Computed values

α-FeSi2/Si(110) Schottky junction, with H segregated at the interface by DFT-r2SCAN -> energy per unit interface area 1.20 J m-2
ZrB2/AlP(001) Schottky junction by DFT-r2SCAN -> energy per unit interface area 1.47 J m-2
Au2Pb/O-terminated diamond(100) Schottky junction by DFT-r2SCAN -> energy per unit interface area -0.86 J m-2
Ti3Ir/SiGe(110) Schottky junction by DFT-r2SCAN -> energy per unit interface area -0.03 J m-2
Cu/InP(100) Schottky junction by DFT-r2SCAN -> energy per unit interface area 0.92 J m-2
Mg/ZnSe(110) Schottky junction by DFT-r2SCAN -> energy per unit interface area -1.07 J m-2
PdCoO2 on GaAs(110) by DFT-r2SCAN -> energy per unit interface area -1.36 J m-2
MoSi2 on O-terminated diamond(001) by DFT-r2SCAN -> energy per unit interface area -1.27 J m-2
MgPd/c-BN(110) Schottky junction by DFT-r2SCAN -> energy per unit interface area 3.43 J m-2
Ag/AlGaN2(0001) Schottky junction by DFT-r2SCAN -> energy per unit interface area 1.69 J m-2
La3In/SiGe(110) Schottky junction by DFT-r2SCAN -> energy per unit interface area -1.48 J m-2